We ran r2SCAN on RhPt3 (space group P4/mmm) and found that its average interband ε₂ between 800 and 2500 nm is 73.
We ran r2SCAN on La2Au4ZnSi3 (space group P-4m2) and found that its worst-axis resistivity scaling figure of merit ρ0 × λ is 25.9 ×10⁻¹⁶ Ω m².